Simulation summary

Task: estimate the LDA result for an atomically thin sheet of tin selenide (remark: doubtful: the k-points may have missed a band edge, or a crossing of bands).
Answer: electron affinity (EA) 3.74 eV

Q: What does LDA give for an atomically thin sheet of indium(I) chloride (at the lattice parameters of InBr)?
A: The electron affinity (EA) is 2.82 eV.

Q: What does LAK give for an atomically thin sheet of GeBi2STe3 (uniaxial ΔL/L_0 = +3% along the in-plane direction orthogonal to a shortest lattice vector) (remark: doubtful)?
A: The electron affinity (EA) is 4.90 eV.

Task: estimate the r2SCAN+rVV10 result for an atomically thin sheet of MoW2S5Se (remark: doubtful).
Answer: electron affinity (EA) 4.24 eV

Q: What does r2SCAN give for an atomically thin sheet of Ge4NH4I (remark: doubtful)?
A: The electron affinity (EA) is 3.34 eV.

Q: What does PBEsol give for an atomically thin sheet of ordered SnS0.75Se0.25 (strained +2.25% along both in-plane axes) (remark: doubtful)?
A: The electron affinity (EA) is 3.45 eV.

Task: estimate the r2SCAN result for an atomically thin sheet of indium monoselenide.
Answer: electron affinity (EA) 4.46 eV

Task: estimate the LDA result for an atomically thin sheet of Sn3Se5S (strained -1% along both in-plane axes).
Answer: electron affinity (EA) 5.51 eV

Q: What does HSE06 give for an atomically thin sheet of ordered In0.75Ga0.25Te0.5Se0.5 (uniaxial ΔL/L_0 = -1% along the in-plane direction orthogonal to a shortest lattice vector) (remark: doubtful)?
A: The electron affinity (EA) is 4.00 eV.

Q: What does rVV10 give for a sheet of InSb3Se3Te3 (remark: doubtful)?
A: The electron affinity (EA) is 4.93 eV.

Task: estimate the LDA result for a sheet of BiSbI6.
Answer: electron affinity (EA) 3.89 eV

Q: What does PBEsol give for an atomically thin sheet of germanium monosulfide (at the lattice parameters of GeSe)?
A: The electron affinity (EA) is 3.61 eV.

Task: estimate the LDA result for an atomically thin sheet of thallium bromide.
Answer: electron affinity (EA) 2.37 eV

Q: What does LDA give for a sheet of MoS2?
A: The electron affinity (EA) is 4.42 eV.

Task: estimate the HSE06@PBE result for a sheet of MoCl3 (remark: not the ground state).
Answer: electron affinity (EA) 4.20 eV

Q: What does r2SCAN give for an atomically thin sheet of ordered Sn0.5Ge0.5Se (remark: doubtful)?
A: The electron affinity (EA) is 3.64 eV.

Q: What does HSE06 give for an atomically thin sheet of ordered InSe0.5S0.5 (strained +2.4% along both in-plane axes) (remark: doubtful)?
A: The electron affinity (EA) is 4.38 eV.

Q: What does SCAN give for an atomically thin sheet of ordered Sn0.5Ge0.5Se2?
A: The electron affinity (EA) is 5.56 eV.

Task: estimate the HSE06@PBE result for a sheet of Bi2Sb4Te9 (+2% biaxial strain in its plane).
Answer: electron affinity (EA) 4.54 eV

Q: What does PBE give for an atomically thin sheet of gallium(II) sulfide?
A: The electron affinity (EA) is 3.85 eV.

Q: What does PBEsol give for an atomically thin sheet of ordered Sn0.75Ge0.25S0.25Se1.75 (remark: doubtful)?
A: The electron affinity (EA) is 5.45 eV.

Q: What does PBEsol give for an atomically thin sheet of ordered PtS0.5Se1.5 (strained +2.4% along both in-plane axes) (remark: doubtful)?
A: The electron affinity (EA) is 4.68 eV.

Task: estimate the HSE06@PBE result for an atomically thin sheet of Ga6Te3SeS2 (remark: doubtful).
Answer: electron affinity (EA) 3.57 eV

Q: What does revTPSS give for an atomically thin sheet of ordered Hf0.5Ti0.5S2 (strained +3% along both in-plane axes)?
A: The electron affinity (EA) is 5.65 eV.